Crystal; Space group; Method; Result
BaMn(SO4)2; P321; DFT (r2SCAN); "maximum local magnetic moment 4.26 Bohr magnetons; μ_0M 0.00 T; energy of the lowest non-ferromagnetic order relative to the ferromagnetic state -1 meV per magnetic atom"
LuHfIr2Ge; Imm2; DFT (PBE); net spin moment 0.00 μB/atom